Task: estimate the PET-OMAD-S+D3(BJ) (machine-learned potential) result for Si$_{2}$Ge$_{3}$C$_{3}$ (space group Cm).
Answer: G$_{VRH}$ 110.8 GPa, VRH-averaged elastic modulus E 267.6 GPa, Si$_{5}$C$_{3}$–Ge$_{5}$C$_{3}$ mixing energy (I-42m endmembers as reference) 56.66 meV atom⁻¹, VRH Poisson's ratio 0.208, empirically predicted hardness H$_{V}$ 16.73 GPa and speed of sound (longitudinal, polycrystalline) 7.875 km/s

Q: What does MACE-MPA-0 (machine-learned potential) give for Ca$_{6}$PdSb$_{2}$ (space group P-62m)?
A: The G$_{VRH}$ is 22.94 GPa, the VRH-averaged elastic modulus E is 56.69 GPa, the C11 is 63.43 GPa, the C12 is 22.91 GPa, the C13 is 21.72 GPa and the C33 is 62.14 GPa.

Task: estimate the SevenNet-l3i5 (machine-learned potential) result for ordered In$_{0.25}$Ga$_{0.375}$Al$_{0.375}$N (space group R3m).
Answer: G$_{VRH}$ 92.47 GPa, VRH-averaged elastic modulus E 243.6 GPa, C11 368.7 GPa, C12 160.7 GPa, C13 119.8 GPa and C33 461.8 GPa

Q: What does PET-OMat-S (machine-learned potential) give for Li2BaSiSTe2Se (space group Cm)?
A: The G$_{VRH}$ is 13.41 GPa, the VRH-averaged elastic modulus E is 34.60 GPa, the maximum zone-centre phonon frequency ω$_{max}$ of the modelled cell is 482.1 cm^-1, the Li$_{2}$BaSiSSe$_{3}$–Li$_{2}$BaSiSTe$_{3}$ mixing energy (Cm endmembers as reference) is 10.24 meV atom⁻¹, the VRH Poisson's ratio is 0.290 and the speed of sound (longitudinal, polycrystalline) is 3.345 km/s.

Q: What does PET-OMAD-S (machine-learned potential) give for BiSb$_{7}$ (space group R3m)?
A: The G$_{VRH}$ is 24.65 GPa, the VRH-averaged elastic modulus E is 61.71 GPa, the maximum zone-centre phonon frequency ω$_{max}$ of the modelled cell is 135.8 cm^-1, the mixing enthalpy (reference states: Bi and Sb, both in space group R-3m) is 2.339 meV atom⁻¹, the VRH Poisson's ratio is 0.252 and the speed of sound (longitudinal, polycrystalline) is 3.206 km/s.

Task: estimate the MACE-MPA-0 (machine-learned potential) result for Y2CoZn (space group P4/mmm).
Answer: G$_{VRH}$ 34.94 GPa, VRH-averaged elastic modulus E 90.23 GPa, C11 129.9 GPa, C12 45.19 GPa, C13 51.20 GPa and C33 97.91 GPa

Task: estimate the PET-MAD-S 1.6+D3(BJ) (machine-learned potential) result for ZrSn2S2Se4 (space group Cm).
Answer: G$_{VRH}$ 19.56 GPa, VRH-averaged elastic modulus E 49.48 GPa and VRH Poisson's ratio 0.265

Q: What does PET-MAD-S 1.6 (machine-learned potential) give for V3Si4Ge2 (space group C2)?
A: The G$_{VRH}$ is 136.6 GPa, the VRH-averaged elastic modulus E is 320.5 GPa, the maximum zone-centre phonon frequency ω$_{max}$ of the modelled cell is 422.1 cm^-1, the VSi$_{2}$–VGe$_{2}$ mixing energy (P6222 endmembers as reference) is 28.22 meV atom⁻¹, the VRH Poisson's ratio is 0.173 and the speed of sound (longitudinal, polycrystalline) is 7.708 km/s.

Q: What does PET-OMAD-S (machine-learned potential) give for Cs4Zn3CdAs4 (space group I-42m)?
A: The G$_{VRH}$ is 17.19 GPa, the VRH-averaged elastic modulus E is 40.81 GPa, the maximum zone-centre phonon frequency ω$_{max}$ of the modelled cell is 193.7 cm^-1, the CsCdAs–CsZnAs mixing energy (P4/nmm endmembers as reference) is 8.349 meV atom⁻¹, the VRH Poisson's ratio is 0.187 and the speed of sound (longitudinal, polycrystalline) is 2.830 km/s.

Q: What does DFT-HSE06 give for Sc$_{4}$MoAl$_{3}$ (space group I4/mmm)?
A: The G$_{VRH}$ is 60.32 GPa, the VRH-averaged elastic modulus E is 148.9 GPa, the C11 is 195.4 GPa, the C12 is 13.26 GPa, the C13 is 69.93 GPa and the C33 is 143.6 GPa.

Q: What does PET-OMat-S (machine-learned potential) give for CoPt$_{6}$Ni$_{5}$ (space group Cmmm)?
A: The G$_{VRH}$ is 88.07 GPa, the VRH-averaged elastic modulus E is 231.2 GPa, the VRH Poisson's ratio is 0.313, the speed of sound (longitudinal, polycrystalline) is 4.523 km/s, the transverse acoustic velocity v$_{T}$ in polycrystalline form is 2.361 km/s and the Θ$_{D}$ (elastic) is 331.6 K.

Q: What does SevenNet-0 (machine-learned potential) give for Cu$_{11}$Al (space group P-62m)?
A: The G$_{VRH}$ is 40.05 GPa, the VRH-averaged elastic modulus E is 109.4 GPa, the C11 is 187.5 GPa, the C12 is 115.5 GPa, the C13 is 100.4 GPa and the C33 is 220.7 GPa.

Task: estimate the MACE-MPA-0 (machine-learned potential) result for ZrHgS$_{2}$ (space group C2/c) (remark: doubtful).
Answer: G$_{VRH}$ 15.19 GPa, VRH-averaged elastic modulus E 38.65 GPa, VRH Poisson's ratio 0.272, speed of sound (longitudinal, polycrystalline) 2.997 km/s, transverse acoustic velocity v$_{T}$ in polycrystalline form 1.676 km/s and Θ$_{D}$ (elastic) 184.4 K

Q: What does MACE-MPA-0 (machine-learned potential) give for CaPbSn2Te3S (space group C2/m)?
A: The G$_{VRH}$ is 21.54 GPa, the VRH-averaged elastic modulus E is 54.94 GPa, the maximum zone-centre phonon frequency ω$_{max}$ of the modelled cell is 178.7 cm^-1, the VRH Poisson's ratio is 0.275, the speed of sound (longitudinal, polycrystalline) is 3.454 km/s and the transverse acoustic velocity v$_{T}$ in polycrystalline form is 1.923 km/s.

Task: estimate the PET-OMat-S (machine-learned potential) result for Ba4CuZn (space group P4/mmm).
Answer: G$_{VRH}$ 8.83 GPa, VRH-averaged elastic modulus E 21.98 GPa, C11 32.78 GPa, C12 7.85 GPa, C13 6.18 GPa and C33 24.88 GPa

Q: What does DFT-PBEsol give for CdGa$_{4}$O$_{7}$ (space group C2/c)?
A: The G$_{VRH}$ is 35.55 GPa, the VRH-averaged elastic modulus E is 97.07 GPa and the VRH Poisson's ratio is 0.365.

Q: What does PET-OMat-S (machine-learned potential) give for Ta3Nb2VC6 (space group C2/m)?
A: The G$_{VRH}$ is 167.3 GPa, the VRH-averaged elastic modulus E is 422.1 GPa, the VRH Poisson's ratio is 0.262, the speed of sound (longitudinal, polycrystalline) is 6.953 km/s, the transverse acoustic velocity v$_{T}$ in polycrystalline form is 3.950 km/s and the Θ$_{D}$ (elastic) is 588.0 K.

Task: estimate the PET-OMAD-S (machine-learned potential) result for Hf4Nb2Al3C3 (space group C2/c).
Answer: G$_{VRH}$ 94.40 GPa, VRH-averaged elastic modulus E 230.8 GPa and VRH Poisson's ratio 0.222

Task: estimate the PET-OMat-S (machine-learned potential) result for Ti4Co3IrGe4 (space group Pm).
Answer: G$_{VRH}$ 69.60 GPa, VRH-averaged elastic modulus E 182.7 GPa, maximum zone-centre phonon frequency ω$_{max}$ of the modelled cell 307.9 cm^-1, TiIrGe–TiCoGe mixing energy (Pnma endmembers as reference) 2.553 meV atom⁻¹, VRH Poisson's ratio 0.312 and speed of sound (longitudinal, polycrystalline) 5.566 km/s

Q: What does MACE-MPA-0 (machine-learned potential) give for Yb$_{3}$GdCu$_{8}$ (space group P-4m2)?
A: The G$_{VRH}$ is 26.63 GPa, the VRH-averaged elastic modulus E is 71.07 GPa, the maximum zone-centre phonon frequency ω$_{max}$ of the modelled cell is 211.1 cm^-1, the VRH Poisson's ratio is 0.334, the speed of sound (longitudinal, polycrystalline) is 3.316 km/s and the transverse acoustic velocity v$_{T}$ in polycrystalline form is 1.655 km/s.

Q: What does PET-OMat-S (machine-learned potential) give for Sn2Si7C3 (space group Cm)?
A: The G$_{VRH}$ is 30.14 GPa, the VRH-averaged elastic modulus E is 82.16 GPa, the maximum zone-centre phonon frequency ω$_{max}$ of the modelled cell is 725.0 cm^-1, the VRH Poisson's ratio is 0.363, the empirically predicted hardness H$_{V}$ is 4.550 GPa and the speed of sound (longitudinal, polycrystalline) is 6.009 km/s.

Q: What does MACE-MPA-0 (machine-learned potential) give for La2Pt2NiPd7 (space group C2/m)?
A: The G$_{VRH}$ is 49.12 GPa, the VRH-averaged elastic modulus E is 130.6 GPa, the maximum zone-centre phonon frequency ω$_{max}$ of the modelled cell is 228.3 cm^-1, the LaPtPd$_{4}$–LaPtNi$_{4}$ mixing energy (Cmmm endmembers as reference) is -2.480 meV atom⁻¹, the VRH Poisson's ratio is 0.330 and the speed of sound (longitudinal, polycrystalline) is 4.205 km/s.

Task: estimate the MACE-MPA-0 (machine-learned potential) result for ordered CdS$_{0.2}$Te$_{0.4}$Se$_{0.4}$ (space group C2/m).
Answer: G$_{VRH}$ 20.98 GPa, VRH-averaged elastic modulus E 54.52 GPa, maximum zone-centre phonon frequency ω$_{max}$ of the modelled cell 203.0 cm^-1, VRH Poisson's ratio 0.300, speed of sound (longitudinal, polycrystalline) 3.329 km/s and transverse acoustic velocity v$_{T}$ in polycrystalline form 1.780 km/s

Task: estimate the PET-MAD-S 1.6 (machine-learned potential) result for Ti$_{2}$Rh$_{8}$Zn$_{3}$InGa$_{2}$ (space group I4/mmm).
Answer: G$_{VRH}$ 72.03 GPa, VRH-averaged elastic modulus E 189.7 GPa, maximum zone-centre phonon frequency ω$_{max}$ of the modelled cell 292.5 cm^-1, TiRh$_{4}$Zn$_{2}$Ga–TiRh$_{4}$In$_{2}$Ga mixing energy (P4/mmm endmembers as reference) 7.740 meV atom⁻¹, VRH Poisson's ratio 0.317 and speed of sound (longitudinal, polycrystalline) 5.165 km/s